Simulation summary

Compound; Symmetry; Case; Theory; Remark; Result; observed
PbGeSe3; P2/m; -; rev-vdW-DF2; -; "density 6.809 g/cm³; mean distance to the nearest neighbour 2.721 Å; lattice constant a 7.178 Å; lattice constant b 3.946 Å; lattice constant c 9.077 Å; β of the conventional cell 101.4 °"; -
orthorhombic Au4 Cu1 Ga2; Pbam, no. 55; neutral Au-site vacancy (13-fold site), supercell of 28 atoms; HISS; -; density of states within about 0.4 eV of the Fermi level 0.255 states/eV per atom; -
ZrNiCuSi2; I-4m2; (100) surface, 5.6 Å film; SevenNet-l3i5 (machine-learned potential); -; surface energy 1.7 J/m²; -
tetragonal Al1 Na1 Se2; I-42d, no. 122; -; DFT-PBEsol; -; "mean electronic relative permittivity 4.869; long-wavelength refractive index (mean over directions) 2.207; birefringence (extraordinary less ordinary index) -0.005"; -
tetragonal Ge2 Ti2 V1 (1 0 1) surface; P4/mbm, no. 127; 6.2 Å thick film; rev-vdW-DF2; -; work function 3.9 eV; -
In1 S3 Sc1; -; neutral S-site vacancy (next to 2 In and 1 Sc) in a sheet, supercell of 20 atoms; HSE12; -; "calculated widest gap near the Fermi level 2.332 eV; calculated gap between filled and empty levels 2.332 eV"; -
cubic Rh1 Sn1 Zr6; Pm-3, no. 200; neutral Rh-site vacancy, supercell size: 32 atoms, reference: pure elements; DFT-PBEsol; -; defect formation energy 3.8 eV; -
tetragonal Ge4 N3 Sc10; I4/mmm, no. 139; C incorporated on the N sublattice (site 1 of 2), 1 of 6 replaced; SevenNet-l3i5 (machine-learned potential); -; substitution energy 2.6 eV; -
WCo4Rh4; Cm; -; DFT (r2SCAN); -; "density 11.88 g/cm³; mean distance to the nearest neighbour 2.579 Å; lattice constant a 11.24 Å; lattice constant b 3.671 Å; lattice constant c 7.916 Å; β of the conventional cell 134.7 °"; -
rhombohedral Mg1 O3 Pt1; R3c, no. 161; In incorporated on the Mg sublattice, 1 of 8 replaced; DFT-PBEsol; -; "calculated widest gap near the Fermi level 1.125 eV; calculated gap between filled and empty levels 0.000 eV"; -
monoclinic Al9 Co2 Y3; C2/m, no. 12; -; DFT (LDA); -; density of states within about 0.4 eV of the Fermi level 0.439 states/eV per atom; -
Ta2W5; R-3m; (0001) surface, 6.4 Å film; r2SCAN+SOC; -; work function 4.3 eV; -
Cr3Si-type trimolybdenum silicide; -; Pd incorporated on the Si sublattice, 1 of 8 replaced; BLYP; doubtful: it includes the strain energy of another functional's geometry; substitution energy 0.8 eV; -
AcZnPO; P4/nmm; (100) surface, 10.2 Å film; hybrid DFT (HSE06); -; surface energy 0.9 J/m²; -
cubic manganese aluminum; Pm-3m, no. 221; -; hybrid DFT (HSE06); -; "density of states within about 0.4 eV of the Fermi level 0.331 states/eV per atom; spin polarisation near the Fermi level -55.63 %; largest spin moment on one atom 3.915 μB"; MnAl (τ, P4/mmm): ordered moment = 1.94 μB (for Mn)
tetragonal Al5 Cu1 Ru4 (1 1 0) surface; P4/m, no. 83; 9.3 Å thick film; r2SCAN+SOC; -; work function 4.3 eV; -
Pd8Te7Cl; Cm; close pair; MS0; -; density of states within about 0.4 eV of the Fermi level 0.501 states/eV per atom; -
orthorhombic As1 Co1 Nb1 (0 1 0) surface; Pnma, no. 62; 5.6 Å thick film; PBEsol+DMFT; -; "largest lasting moment of a d shell in the paramagnet 0.301 μB; largest instantaneous moment of a d shell 1.768 μB; mass enhancement of the quasiparticles 1.407"; -
orthorhombic As1 Fe5; Cmmm, no. 65; -; DFT-PBEsol; -; lowest optical phonon at the zone centre (negative if imaginary) 97.71 cm⁻¹; -
stannite Cu2ZnSiTe4; -; Nb incorporated on the Zn sublattice, 1 of 4 replaced; MS-PBEl; doubtful: it includes the strain energy of another functional's geometry; substitution energy 2.0 eV; -
tetragonal Hf5 Mn1 Sb2 (1 0 1) surface; I4/mcm, no. 140; 4.9 Å thick film; DFT (r2SCAN); -; net moment 0.0 μB per atom; -
tetragonal La2 Mg1 P2 (1 0 0) surface; P4/mbm, no. 127; 11.5 Å thick film; DFT (r2SCAN); -; work function 3.1 eV; -
monoclinic Co1 Cr2 Te4; C2/m, no. 12; -; HSE12; -; net moment 1.1 μB per atom; -
monoclinic Ba1 Hf1 N4 W1; P2_1/m, no. 11; -; DFT (LDA); -; calculated band gap 1.9 eV; -
Pd4Se7S; P3m1; -; rVV10; -; calculated band gap 0.0 eV; -
Ba3 Bi4 In2; -; (010)-oriented film, slab thickness of about 7 Å, surface indexed in the ordered cell; rMS-RPBEl; -; ionization potential 3.2 eV; -
rhombohedral Hf4 N7 Ti3; R3m, no. 160; -; hybrid DFT (HSE06); -; density of states within about 0.4 eV of the Fermi level 0.300 states/eV per atom; -
Au1 Cu1 In1; -; (001)-oriented film, around 14 Å in thickness, indices relative to the ordered structure's axes, outermost In exchanged for Sn; PBEsol+D3(BJ); doubtful; density of states within about 0.2 eV of the Fermi level 0.380 states/eV per atom; -
monoclinic Si4 Ta3 Zr2 (0 1 0) surface; P2_1/c, no. 14; 6.8 Å thick film; vdW-DF3-opt1; -; work function 3.9 eV; -
Pt5Ni4Cu; P4/mmm; -; r2SCAN+rVV10; -; calculated band gap 0.0 eV; -
rhombohedral Ca2 Ir1 Rh3; R-3m, no. 166; neutral Rh-on-Ir antisite, supercell of 24 atoms; DFT (LDA); -; density of states within about 0.4 eV of the Fermi level 1.109 states/eV per atom; -
tetragonal C1 Hf1 N1 Zr1; I-4m2, no. 119; -; PET-OMat-S (machine-learned potential); without LO-TO splitting; top optical phonon 570 cm⁻¹; -